{"compound": "(101) surface of α-cristobalite SiO₂ with 4.9 Q³ silanols/nm²", "system": "band of the O-H stretch of weakly hydrogen-bonded OH bonded to Ru and Si (one mode per cell) at the reacting site after the step O-Ru(EtCp)* + N2H4 → O-Ru(NHNH2)* + EtCpH (earlier: Ru(EtCp)(dmpd) binds at O-H and loses dmpd as Hdmpd; dmpd = 2,4-dimethylpentadienyl), 1.6 nm² surface cell", "method": "DFT (PBEsol)", "remark": "such values missed their lab check in r2SCAN+rVV10; the product may have lower forms", "harmonic frequency [1/cm]": 3346}
{"compound": "4H-SiC", "space_group": "P63mc", "system": "S on Si's site, 4H polytype, charge 0, Cs symmetry, local vibrational mode: the 3rd highest of 4 found about its light atoms, mostly of atoms other than the defect's S, in a phonon gap", "method": "RPBE at r2SCAN's lattice", "remark": "its lab check passed, but had no case like this", "harmonic vibrational frequency [1/cm]": 690}